Calculated properties

Compound & Case & Method & Remark & Result \\
\hline
amorphous multicomponent oxide with In, Ga and Zn cations in a mole ratio of 2:1:1 & In atom (with a share of the trapped electrons; neighbours O at 2.13, 2.16, 2.24 and 2.28 Å; nearest metal Zn at 2.85 Å; 1.81 Å from the defect) at an O vacancy (charge 0; the missing O was bonded to 3 In and 1 Zn; nearest metals In at 1.8 Å, Zn at 2.1 Å, In at 2.3 Å, In at 2.3 Å and Ga at 3.3 Å) & LAK on r2SCAN geometries & such values missed their lab check, which had only other elements; a learned potential made the glass & nuclear quadrupole interaction constant C_Q(¹¹⁵In) -357 MHz; η$_Q$ 0.41 \\
a-In-Ga-O (cation ratio In:Ga = 1:1) & In atom (bonded to 5 O at 2.06 to 2.20 Å), defect-free, quenched sample 7 & r2SCAN & such values missed their lab check, which had only other elements; a learned potential made the glass & nuclear quadrupole interaction constant C_Q(¹¹⁵In) 253 MHz; η$_Q$ 0.55 \\
a-In-Ga-O (cation ratio In:Ga = 2:1) & In atom (bonded to 6 O at 2.05 to 2.32 Å), defect-free, quenched sample 5 & HSE06 on r2SCAN geometries & such values missed their lab check, which had only other elements; a learned potential made the glass & nuclear quadrupole interaction constant C_Q(¹¹⁵In) -270 MHz \\
amorphous In-Ga-Zn oxide (In:Ga:Zn = 4:1:1) & In atom (bonded to 6 O; 2.80 Å from the defect) at interstitial H (charge -1; as a hydroxyl; nearest metals Zn at 2.5 Å, In at 2.5 Å, In at 2.7 Å, In at 2.8 Å and In at 3.0 Å) & LAK on r2SCAN geometries & such values missed their lab check, which had only other elements; a learned potential made the glass; metals trap two of the electrons, and in HSE06 such forms are almost never as stable as charge +1; includes a lasting rearrangement of the glass & nuclear quadrupole interaction constant C_Q(¹¹⁵In) -166 MHz \\
amorphous In2O3 & In atom (bonded to 5 O and 1 H; to 5 O without the defect; 1.90 Å from the defect) at an O vacancy holding one H (charge +1; as H on metal; the missing O was bonded to 4 In; nearest metals In at 1.9 Å, In at 2.2 Å, In at 2.2 Å, In at 2.7 Å and In at 3.4 Å) & r2SCAN & such values missed their lab check, which had only other elements; a learned potential made the glass & nuclear quadrupole interaction constant C_Q(¹¹⁵In) -171 MHz; η$_Q$ 0.59 \\
a-In-Zn-O (cation ratio In:Zn = 2:1) & In atom (bonded to 5 O; 2.43 Å from the defect) at an O vacancy (charge +2; the missing O was bonded to 3 In and 1 Zn; nearest metals Zn at 2.1 Å, In at 2.4 Å, In at 2.5 Å, In at 3.0 Å and Zn at 3.7 Å) & r2SCAN & such values missed their lab check, which had only other elements; a learned potential made the glass; includes a lasting rearrangement of the glass & nuclear quadrupole interaction constant C_Q(¹¹⁵In) 298 MHz; η$_Q$ 0.44 \\
amorphous multicomponent oxide with In, Ga and Zn cations in a mole ratio of 2:3:1 & In atom (bonded to 6 O; 3.74 Å from the defect) at an O vacancy (charge +2; the missing O was bonded to 2 In and 2 Ga; nearest metals Ga at 2.4 Å, In at 2.5 Å, Ga at 2.6 Å, In at 2.9 Å and In at 3.6 Å) & LAK on r2SCAN geometries & such values missed their lab check, which had only other elements; a learned potential made the glass; the sign means little, as η is near 1 & nuclear quadrupole interaction constant C_Q(¹¹⁵In) 291 MHz \\
amorphous multicomponent oxide with In, Ga and Zn cations in a mole ratio of 3:2:1 & In atom (bonded to 5 O at 2.06 to 2.27 Å), defect-free, quenched sample 8 & HSE06 on r2SCAN geometries & such values missed their lab check, which had only other elements; a learned potential made the glass & nuclear quadrupole interaction constant C_Q(¹¹⁵In) 396 MHz \\
a-In-Ga-O (cation ratio In:Ga = 3:1) & In atom (neighbours O at 2.11, 2.16, 2.16, 2.20, 2.20 and 2.24 Å; nearest metal In at 3.17 Å; 2.71 Å from the defect) at interstitial H (charge +1; as a hydroxyl; nearest metals In at 2.5 Å, In at 2.7 Å, In at 2.9 Å, In at 3.0 Å and In at 3.1 Å) & r2SCAN & such values missed their lab check, which had only other elements; a learned potential made the glass & nuclear quadrupole interaction constant C_Q(¹¹⁵In) -148 MHz; η$_Q$ 0.58 \\
amorphous In-Ga-Zn oxide (In:Ga:Zn = 3:1:2) & In atom (bonded to 5 O; to 6 O without the defect; 2.65 Å from the defect) at an O vacancy (charge 0; the missing O was bonded to 4 In; nearest metals In at 2.0 Å, In at 2.1 Å, In at 2.2 Å, In at 2.6 Å and Ga at 3.5 Å) & LAK on r2SCAN geometries & such values missed their lab check, which had only other elements; a learned potential made the glass; includes a lasting rearrangement of the glass & nuclear quadrupole interaction constant C_Q(¹¹⁵In) 232 MHz \\
amorphous InGaZnO$_4$ with a low mass density of 5.53 g cm⁻³ & In atom (bonded to 5 O; 3.23 Å from the defect) at two interstitial H from a split H2 (charge 0; as one H on metal and a hydroxyl; the metals nearest to either H are Zn at 1.7 Å, Zn at 1.7 Å, Zn at 2.3 Å, Ga at 2.4 Å and Ga at 2.6 Å) & HSE06 on r2SCAN geometries & such values missed their lab check, which had only other elements; a learned potential made the glass & nuclear quadrupole interaction constant C_Q(¹¹⁵In) -195 MHz \\
a-In-Zn-O (cation ratio In:Zn = 1:1) & In atom (bonded to 6 O; 3.55 Å from the defect) at interstitial H (charge -1; as a hydroxyl; nearest metals Zn at 2.5 Å, Zn at 2.6 Å, Zn at 2.7 Å, In at 2.9 Å and Zn at 3.2 Å) & LAK on r2SCAN geometries & such values missed their lab check, which had only other elements; a learned potential made the glass; it may ionize in a larger cell; metals trap two of the electrons, and in HSE06 such forms are almost never as stable as charge +1 & nuclear quadrupole interaction constant C_Q(¹¹⁵In) -136 MHz \\
amorphous multicomponent oxide with In, Ga and Zn cations in a mole ratio of 3:1:1 & In atom (neighbours O at 2.06, 2.10, 2.14, 2.24 and 2.27 Å; nearest metal Zn at 3.22 Å; 2.65 Å from the defect) at interstitial H (charge +1; as a hydroxyl; nearest metals In at 2.5 Å, Ga at 2.6 Å, In at 2.7 Å, In at 2.7 Å and In at 2.7 Å) & LAK on r2SCAN geometries & such values missed their lab check, which had only other elements; a learned potential made the glass & nuclear quadrupole interaction constant C_Q(¹¹⁵In) -193 MHz; η$_Q$ 0.21 \\
amorphous multicomponent oxide with In, Ga and Zn cations in a mole ratio of 10:1:1 & In atom (bonded to 5 O; 3.59 Å from the defect) at an O vacancy (charge +2; the missing O was bonded to 4 In; nearest metals In at 2.1 Å, In at 2.4 Å, In at 2.4 Å, In at 2.7 Å and In at 3.6 Å) & LAK on r2SCAN geometries & such values missed their lab check, which had only other elements; a learned potential made the glass; the sign means little, as η is near 1 & nuclear quadrupole interaction constant C_Q(¹¹⁵In) -118 MHz \\
amorphous In-Zn oxide (In:Zn = 5:1) & In atom (neighbours O at 2.07, 2.15, 2.19, 2.29 and 2.42 Å; H at 1.91 Å; nearest metal In at 3.22 Å; 1.91 Å from the defect) at an O vacancy holding one H (charge -1; as H on metal; the missing O was bonded to 3 In; nearest metals In at 1.8 Å, In at 2.1 Å, In at 2.4 Å, In at 3.4 Å and In at 3.6 Å) & HSE06 on r2SCAN geometries & such values missed their lab check, which had only other elements; a learned potential made the glass; it may ionize in a larger cell; metals trap two of the electrons, and in HSE06 such forms are almost never as stable as charge +1 & nuclear quadrupole interaction constant C_Q(¹¹⁵In) 243 MHz; η$_Q$ 0.73 \\